Task: estimate the r2SCAN with half a core hole result for the O atom (of those within 4 Å) whose 1s level changes most at an O vacancy (charge +2) in amorphous In-Ga-Zn-O (In:Ga:Zn = 2:1:1) (remark: such values missed their lab check; a learned potential made the glass; some sites aren't minima in HSE06; some sites include a lasting rearrangement of the glass).
Answer: SD (1σ) of the shift in O K-edge XANES centroid energy over 34 sites 0.27 eV, 4-site average of the K-edge NEXAFS centroid shift for O bonded to 2 In and 1 Ga, with respect to the same atom in the defect-free cell -0.19 eV, ΔE_centroid(O K-edge), defect minus pristine at the same atom, mean of 4 sites bonded to 2 In, 1 Ga and 1 Zn -0.14 eV, 3-site average of the K-edge NEXAFS centroid shift for O bonded to 2 In and 2 Zn, with respect to the same atom in the defect-free cell -0.12 eV, 3-site average of the K-edge NEXAFS centroid shift for O bonded to 3 In and 1 Ga, with respect to the same atom in the defect-free cell -0.35 eV and ΔE_centroid(O K-edge), defect minus pristine at the same atom, mean of 6 sites bonded to 1 In, 1 Ga and 1 Zn 0.04 eV

Q: What does LAK with a full core hole on r2SCAN geometries give for a hydroxyl's O at interstitial H (charge +1) in amorphous In-Ga-Zn-O (In:Ga:Zn = 3:1:2) (remark: such values missed their lab check; a learned potential made the glass; some sites aren't minima in HSE06; some sites include a lasting rearrangement of the glass)?
A: The SD (1σ) of the shift in O K-edge XANES centroid energy over 29 sites is 0.24 eV, the per-atom defect-induced shift of the O K-edge centroid, averaged over the 3 O sites coordinated by 2 In is 1.05 eV, the 9-site average of the K-edge NEXAFS centroid shift for O bonded to 2 In and 1 Zn, with respect to the same atom in the defect-free cell is 0.95 eV and the per-atom defect-induced shift of the O K-edge centroid, averaged over the 6 O sites coordinated by 3 In is 0.98 eV.